First-principles data

compound; space group; case; theory; remark; result
non-crystalline In-Ga oxide of metal composition In:Ga = 1:1; -; "Ga atom (neighbours O at 1.85, 1.88, 1.94 and 1.95 Å; H at 1.77 Å; nearest metal Ga at 2.93 Å; 1.77 Å from the defect) at interstitial H (charge -1; as H on metal; nearest metals Ga at 1.8 Å, In at 2.1 Å, In at 2.3 Å, In at 3.0 Å and Ga at 3.3 Å)"; LAK ΔSCF on r²SCAN geometries; "not checked against measurements; a learned potential made the glass; usually not the lowest form at this charge; without the cell's charged background, about 0.2 eV higher per unit of positive charge"; ΔE_B(Ga 2p) with respect to the pristine-film Ga average -0.47 eV
zinc-blende InP; F-43m; Be on In's site next to P on In's site, charge -1, atom: P with 3 In at 2.49 to 2.51 Å and 1 P at 2.85 Å, 2.9 Å from the defect; PBEsol ΔSCF on r²SCAN geometries; "such values missed their lab check, which had only other elements; one k-point can split like atoms by about 0.3 eV"; E_B(P 2p) − E_B(P 2p, perfect crystal) -0.87 eV
hydroxylated monoclinic HfO2(-111), with 2.3 terminal OH and 2.3 bridging OH per nm²; -; "C atom (in C4H12NSi; bonded to 2 H, N and C; one of 2 alike) of the adsorbed product of the step O-H* + SiH2(NEt2)2 → O-SiH2(NEt2)* + HNEt2, coverage 0.76 per nm²"; HSE06 ΔSCF on r²SCAN+rVV10 geometries; "its lab check passed, but had no case like this; the product may have lower forms"; C 1s BE (vs. E_vac of the adsorbate-free surface, one-point calibration to experiment) 290.47 eV
gallium dangling bond back-bonded to three N atoms with an Cl atom added, near the interface of SiO2 on the polar faces of Al0.25Ga0.75N; -; 0.6 Å into the Al0.25Ga0.75N from interface 1, the metal face, (0001), of Al0.25Ga0.75N against SiO2; HSE06; "one site in one model; the site was built around H, so may be tight; a lower structure may be missing; the passivant doesn't stay bonded at the defect; the defect moves or rebonds away from this site; not checked against measurements"; "passivation reaction energy relative to Cl2 molecules, with the Fermi level at Al0.25Ga0.75N midgap (negative if exothermic) -1.17 eV; defect passivation reaction energy from HCl evolving 1/2 H2, exothermic negative, E_F at midgap of Al0.25Ga0.75N -0.19 eV"
a free-standing (001) film of 6 cation layers cut from monoclinic (P21/c) ZrO2; -; 2×1 cell, bare, doped with 2 Sc for Zr and 1 O vacancy per 54 Å² cell, dopants in the outermost cation layer; r²SCAN+rVV10; "not checked against measurements; the k-mesh can miss a band edge"; "vacuum level on the side nearer the dopants minus the valence band edge energy 7.37 eV; IP (far surface) 8.10 eV; electron affinity (E_vac − E_C), near-dopant face 3.15 eV; depth of the conduction band minimum below the vacuum level of the far face 3.88 eV; calculated electronic band gap (counting any surface states) 4.22 eV"
Nb4N3; I4/mmm; Ir diffusion via vacancies, on Nb's site, paired with a vacancy of Nb; r2SCAN; this method missed its lab check; E_a for diffusion at constant c_v 3.09 eV
polar orthorhombic (Pca21) Hf0.5Zr0.5O2 with Y on 6.25% of the cation sites and Ta on 6.25% of the cation sites; -; (001) film at -2% biaxial strain, one quasi-random Hf14Zr14Y2Ta2O64 cell, uniform polarization reversal with oxygen crossing the cation planes, through Pbcm; r²SCAN+rVV10; -; "mean anion displacement relative to the cations 0.687 Å; average dynamical charge per anion along the switching path -1.97 e"
TaCl* dissociation to Ta* + Cl* on Si-precovered (15.7 nm⁻²) Si-terminated TaSi2(10-12); -; 1.53 nm² cell; RPBE//rev-vdW-DF2; "the surface itself rearranges; the layer rearranges into a lower form than its reference; an adsorbed state may be short-lived; the layer has a lower arrangement that the search missed; the layer rearranges into a higher form than its reference, and a lower one may exist; the layer is metastable; only an estimate, as no saddle converged; the top lies below the separated reactants or products"; activation barrier for the back reaction starting from separately adsorbed products -0.06 eV